Simulation summary

* manganese arsenide Mn3As2 (P-3m1, no. 164), element: Mn: r2SCAN+U+V mean U by linear response in r2SCAN 4.88 eV, mean V to the ligands by linear response in r2SCAN 0.23 eV
* InCrO3 (R3c), element: Cr: r2SCAN+U+V mean U by linear response in r2SCAN 5.81 eV, mean V to the ligands by linear response in r2SCAN 0.86 eV